First-principles data

cubic Ca<sub>6</sub>PtO<sub>8</sub> (Fm-3m, no. 225); DFT-r2SCAN; ε(0) 11.0
monoclinic Sr<sub>2</sub>VO<sub>4</sub> (P2<sub>1</sub>/c, no. 14); r2SCAN+U and HSE06; ε(0) 14.5